formula, case, theory, electron affinity (EA) [eV]
3R-LaCuO2(11-20) surface, 3.9 Å film, DFT-PBE, 1.83